DFT results

ordered Sc$_{0.75}$Ga$_{0.25}$N [Pm-3m, #221]
functional: SevenNet-l3i5 (machine-learned potential)
heat of formation: -1.45 eV/atom

In$_2$AlAs$_2$Sb [Imm2, #44]
functional: PET-MAD-S 1.6+D3(BJ) (machine-learned potential)
mean atomic volume: 28.2 Å3/atom

SrPtGe$_3$ [I4mm, #107], (100) surface plane, 4.5 Å thick
functional: GGA-PBEsol
γ$_{surf}$: 0.89 J/m2

Na$_2$VBiO$_6$ [R3, #146]
functional: GGA-PBEsol
remark: doubtful
orientationally averaged effective hole mass (harmonic average): 2.053 m_0

rock-salt ZrN [Fm-3m], (001) surface, 9.2 Å film
functional: revPBE
remark: doubtful: it includes the strain energy of another functional's geometry
γ$_{surf}$: 1.24 J/m2

ordered W$_{0.5}$Mo$_{0.5}$Si$_2$ [P4/mmm, #123], (110) surface plane, 4.5 Å thick
functional: r²SCAN
γ$_{surf}$: 2.29 J/m2

GaS, S-site As (AsS) in a sheet, with 25% arsenic and +1.2% equibiaxial strain in the sheet plane
functional: HSE03
theoretical width of the largest electronic gap close to E$_F$: 1.793 eV
theoretical highest occupied to lowest unoccupied eigenvalue gap: 0.000 eV

fcc Pt
functional: rVV10
theoretical band gap: 0.00 eV
measured: band gap 0 eV (a metal, no gap)

ordered In$_{0.5}$Ga$_{0.5}$Sb$_{0.5}$P$_{0.5}$ [Cm, #8]
functional: HSE
remark: doubtful: it includes the strain energy of another functional's geometry
mixing enthalpy with respect to P3m1 InGaSb$_2$ and P3m1 InGaP$_2$: 6.628 meV/atom

cubic perovskite KMnF$_3$
functional: PET-OMat-S+D3(BJ) (machine-learned potential)
bulk modulus: 65 GPa
measured: bulk modulus 64 GPa (cubic perovskite, 298 K, Murnaghan equation of state fit, X-ray diffraction under pressure)

Li$_2$LuCl$_5$ [I4/m, #87], (100) surface plane, 12.1 Å thick
functional: LDA
conduction band minimum below the vacuum level: 4.25 eV

Pb$_4$SnSeTe$_4$ [Imm2, #44], (100) surface plane, 4.6 Å thick
functional: GGA-PBE
mean NN distance: 2.982 Å
distance between the top and bottom atomic planes of the slab: 2.455 Å
shortest interatomic distance d$_{min}$: 2.771 Å